Computed values

When the (111) surface of MoAl12 (Im-3) is calculated with r²SCAN, the surface formation energy is 1.30 J/m2.

When the (0001) facet of Ce2Os2I (P-6m2, no. 187) is calculated with r²SCAN, the surface formation energy is 0.47 J/m2.

We ran r²SCAN on the (0001) facet of W12HgC11 (P-6m2, no. 187) and found that its surface formation energy is 1.36 J/m2.

When the (001) facet of BaIr2Sn2 (I4/mmm, no. 139) is calculated with r²SCAN, the surface formation energy is 0.71 J/m2.

When the (120) facet of ScOF (Fddd, no. 70) is calculated with r²SCAN, the surface formation energy is 1.07 J/m2.

When the (0001) facet of Rb2Rh3Pb5 (R-3m, no. 166) is calculated with GGA-PBE, the surface formation energy is 0.07 J/m2.

We ran GGA-PBE on the (111) surface of La3Ga (Pm-3m) and found that its surface formation energy is 0.72 J/m2.

When the (111) facet of KAu3Sn3 (Pmmn, no. 59) is calculated with r²SCAN, the surface formation energy is 0.51 J/m2.

When the (105) facet of RaPd2P2 (I4/mmm, no. 139) is calculated with r²SCAN, the surface formation energy is 0.67 J/m2.

We ran r2SCAN+rVV10 on the (02-21) facet of Ba3PdO (R-3c, no. 167) and found that its surface formation energy is 0.54 J/m2.

When the (01-11) facet of CoAuSn2 (P-3m1, no. 164) (NM calculation) is calculated with r2SCAN+rVV10, the surface formation energy is 1.42 J/m2.

When the (110) facet of Ra3SbN (Pm-3m, no. 221) (same orientation, cut at a different position) is calculated with r2SCAN+rVV10, the surface formation energy is 0.85 J/m2.